First-principles data

Compound & Symmetry & Theory & Remark & Electrical conductivity per relaxation time σ/τ of the undoped material at 900 K [×10¹⁸ per Ω m s] \\
\hline
Sr$_{4}$PtTi$_{3}$O$_{12}$ & No. 83 & r²SCAN+SOC & The undoped crystal's own electrons and holes change the coefficient by 10 μV/K or more up to 10¹⁸ per cm³ at 900 K, and the second set's often at heavier doping and lower temperature too. Those values hang on the gap, and on giving electrons and holes the same relaxation time. r2SCAN usually makes a gap too narrow. HSE06 gives these bands a gap of 2.66 eV & 0.0020 \\